Calculated properties

HSE06 predicts that Cr on Al's site in Ga7AlAs8 (space group F-43m) (an ordered alloy) has a distance from the Cr atom to its nearest neighbour, As (charge +1) of 2.44 Å, a displacement of the Cr atom from the lattice site (charge +1) of 0.06 Å, a distance from the Cr atom to its nearest neighbour, As (charge 0) of 2.46 Å, a displacement of the Cr atom from the lattice site (charge 0) of 0.04 Å, a distance from the Cr atom to its nearest neighbour, As (charge -1) of 2.47 Å and a displacement of the Cr atom from the lattice site (charge -1) of 0.05 Å.
HSE06 ΔSCF on r2SCAN+rVV10 geometries gives a Si atom (in H6NSi3; bonded to 2 H and N, and to N of the surface; Si-N 1.76 Å, Si-surface N 1.78 Å; one of 2 alike) of reacted trisilylamine (split into H6NSi3 (on N and Si) and 3 × H (on Si)) on pristine (0001) facet of β-phase Si₃N₄ (surface concentration Γ = 0.67 nm⁻²) (remark: not checked against measurements; the surface is metastable, as it has a lower form; other products may be lower) a core-level Si 2p3/2 binding-energy shift (relative to Si bonded to 3 H and N in gaseous SiH3(NSi2H6)) of 0.34 eV.
r2SCAN with a full core hole predicts that an O atom (neighbours Ga at 1.84 Å (which has 4 O), Zn at 1.90 Å (3 O), Zn at 2.13 Å (4 O), In at 2.37 Å (6 O); 3.01 Å from the defect) at an O vacancy (charge +2; the missing O was bonded to 1 In, 1 Ga and 1 Zn; nearest metals Zn at 2.4 Å, In at 2.9 Å, Ga at 3.2 Å, Ga at 3.3 Å and Ga at 3.4 Å) in a-InGaZnO (In:Ga:Zn = 1:3:2) (smeared by 1 eV, energy axis anchored to the peak position measured for ZnO) (remark: not checked against measurements; a learned potential made the glass) has a peak cross-section of the O K-edge absorption (the only peak) of 1.22 Mb.
LAK + defect scattering theory gives a Co-site vacancy adjacent to an interstitial vanadium atom in CoSi₂ (cobalt disilicide) (space group Fm3̄m, No. 225) (in a hole beside the vacant site) (remark: not checked against measurements) a residual resistivity in the dilute limit of 21.2 μΩ cm per at.%.